Compound & Space group & System & Functional & Remark & Magnetic moment [μB per atom] \\
\hline
U2Fe3Al & P63/mmc & - & PBEsol+SOC & doubtful & 0.3 \\
manganese hexafluorozirconate & R-3 & - & mBEEF & - & 0.6 \\
Mo2AuSe4 & Fd-3m & - & r2SCAN+SOC & not the ground state & 0.7 \\
Y5CoHg4 & P4/mmm & - & r²SCAN & doubtful & 0.1 \\
Mn2RhAuSb2 & P-4m2 & - & mBEEF & - & 1.4 \\
FePd2Cu & I4/mmm & spins parallel & WC & - & 0.9 \\
CaCo2As2 & I4/mmm & - & r²SCAN & - & 0.3 \\
PbOsF6 & R-3 & - & GGA-PBEsol & - & 0.2 \\
Mo2VSe4Te2 & P3m1 & - & HSE06+D3(BJ) & - & 0.1 \\
TiVSn2S8 & P-3m1 & biaxially strained by -3.6% in the (0001) plane, cell otherwise fixed & HLE17 & - & 0.1 \\
L12 TiCo3 & Pm-3m & +1.5% uniaxial strain along [111], other dimensions held & DFT-LDA & - & 0.0 \\
Co3PtCu & R3m & at 5 GPa & r²SCAN & - & 1.1 \\
MnCoPt2Ni2 & P2/m & - & r²SCAN & - & 1.3 \\
MnPd4Cu3Ni & Fmm2 & P = 4 GPa & HSE & - & 0.6 \\
Cd4MnPd5 & P4/mmm & in the ferromagnetic phase & r²SCAN & - & 0.4 \\
Ru3Co2 & I4/mmm & uniaxial strain ∥ [001]: +2.4% & DFT-LDA & doubtful & 0.4 \\
D023 MnPd3 & - & -4.5% biaxial strain parallel to (001) & rMS-RPBEl & - & 1.2 \\
FePt2Pd6 & C2/m & strained +3% in shear between [001] and [010] & vdW-DF2 & - & 0.5 \\
ZnIrF6 & P-31c & - & HSE & - & 0.1 \\
LuFe4Zn8 & Fmm2 & - & GGA-PBE & - & 0.0 \\
Ta3Nb2Fe & Cmmm & alternating spin-up and spin-down (110) planes & GGA-PBEsol & - & 0.0 \\
Fe2Rh3Ge & P-3m1 & on the lattice of Fe2Co3Ge & MS2 & - & 1.2 \\
L12 Fe3Ga & Pm-3m & uniaxial strain ∥ [111]: -0.75% & DFT-LDA & - & 1.6 \\
Co3Ag2Cu2 & Cm & - & r²SCAN & - & 0.8 \\